Computed values

Compound; Space group; Theory; Separation of the Weyl points nearest the Fermi level by HSE06 [Å⁻¹]; Log10 of the conduction electrons per cm³ at 300 K by HSE06
RbBiO3; Pm-3m; HSE06 with spin-orbit coupling; 0.00; 20.9